First-principles data

InGa2AsSb2 (I-4m2), +0.5% uniaxial strain along [100] by DFT (PBEsol) => mean atomic volume 28.4 A^3/atom
HfZr3Si4 (Pm), +1.2% shear strain between [100] and [010] by DFT (PBEsol) => average DOS within approximately ±0.2 eV of the Fermi level 0.258 states/eV per atom, strain-induced change in total energy 0.665 meV/atom, shear stress 1.030 GPa
PtCu4Al5 (C2/m, monoclinic) by DFT (PBE) => formation energy from the elements -0.39 eV per atom
GeBiSbTe4 (R3m, rhombohedral), +1.6% uniaxial strain along [1-100] by rev-vdW-DF2 => strain-induced change in total energy 1.070 meV/atom, σ (uniaxial, tension positive) 0.698 GPa
Cd3BeS3Se (R3m), +3% shear strain between [1-100] and [11-20] by SevenNet-0 (machine-learned potential) => strain-induced change in total energy 1.476 meV/atom, shear stress 0.667 GPa
Cr2HfTiN4 (P2/m) by WC (remark: doubtful: it includes the strain energy of another functional's geometry) => formation energy from the elements -1.24 eV per atom
SrZrZn6Ge3 (P-6) by PET-MAD-S 1.6 (machine-learned potential) => formation energy from the elements -0.33 eV per atom
CdCuBr4, sheet by DFT (PBE) => average DOS within approximately ±0.2 eV of the Fermi level 0.583 states/eV per atom, near-EF spin polarization -89.77 %, largest on-site spin moment 0.456 μ_B
K2Sn2PSb (P3m1, trigonal) by rev-vdW-DF2 => bulk modulus B0 25 GPa
rutile GeO2, started as Pnnm by LDA (VWN) => calculated Eg (direct) 1.103 eV [experiment: band gap 4.68 eV (rutile)]
Gd2MnNiO6 (P21/c, monoclinic) by PBE+U => mean atomic volume 11.5 A^3/atom
Li2VOF5 (P31, trigonal) by r2SCAN meta-GGA => magnetic moment 0.00 μB per atom
Fe3Li3Se4 (Cm), -4.5% biaxial strain in the (001) plane, other dimensions held by DFT (PBEsol) => average DOS within approximately ±0.2 eV of the Fermi level 0.710 states/eV per atom, near-EF spin polarization -14.72 %, largest on-site spin moment 2.458 μ_B, strain-induced change in total energy 33.20 meV/atom, average in-plane stress (σxx + σyy)/2 (tensile > 0) -7.406 GPa
Ba2FeAl6O12 (R-3) by PBE+U => lattice parameter a 8.263 angstrom, lattice constant c 16.02 angstrom
β-BiI (C2/m), +3.6% biaxial strain in the (100) plane by r2SCAN+D3(BJ) (remark: doubtful) => hole conductivity effective mass (directional harmonic mean) 0.358 m₀
beta-GaN, +1.6% biaxial strain in the (001) plane by DFT (PBEsol) => strain-induced change in total energy 4.436 meV/atom, average in-plane stress (σxx + σyy)/2 (tensile > 0) 3.920 GPa
CdIn2S4 (Fd-3m, cubic) by optB88-vdW => hole conductivity effective mass (directional harmonic mean) 1.022 m₀ [experiment: hole mass 0.3 m_e]
InSn (R-3m, rhombohedral) by DFT (PBEsol) => mean atomic volume 25.9 A^3/atom
demicheleite-(Br) (BiSBr) (Pnma, orthorhombic) by PBE0@PBE => calculated E_gap 3.21 eV [experiment: band gap 1.88 eV (SbSI type)]
Ta5FeBi3 (P63/mcm, hexagonal) by DFT (PBE) => formation energy from the elements 0.50 eV per atom
CaMg2Bi2 (P-3m1, trigonal) by GW (G0W0@PBE) => calculated E_gap 0.96 eV
WMoO6 (P4mm, tetragonal), +1.5% biaxial strain in the (001) plane, other dimensions held by DFT (PBEsol) (remark: doubtful: the gap is so narrow that the bands may be crossed or inverted) => calculated E_gap 0.13 eV
AlH3 (R-3c, rhombohedral), +2% uniaxial strain along [0001] by r2SCAN meta-GGA => strain-induced change in total energy 0.870 meV/atom, σ (uniaxial, tension positive) 2.369 GPa
Sc2InGaO6 (P-3m1, trigonal) by r2SCAN meta-GGA => lowest ω_opt(Γ) (< 0 if imaginary) 83.39 1/cm